crystal, system, functional, remark, "C 1s binding energy (referenced to the vacuum level of the adsorbate-free surface, calibrated to one measured line) [eV]"
low-cristobalite SiO2 (101) facet terminated by single silanols at 4.9/nm², "C atom (in C6H17HfN2; bonded to 3 H and N; 3.9 Å above the adsorbate-free surface's top heavy atom) of the adsorbed product of the step O-Hf(NEtMe)3* + H2 → O-HfH(NEtMe)2* + HNEtMe (earlier: Hf(NEtMe)4 binds at O-H and loses NEtMe as HNEtMe), areal coverage of 0.61 per square nanometer", PBEsol ΔSCF on r²SCAN+rVV10 geometries, "its lab check passed, but had no case like this; the product may have lower forms", 290.67